NbYLa2O7 (No. 40) by SevenNet-0+D3(BJ) (machine-learned potential) (remark: doubtful: the cell and its end members may not have kept one structure) → energy of mixing from La3NbO7 and Y3NbO7 in the Cmcm structure -11.83 meV/atom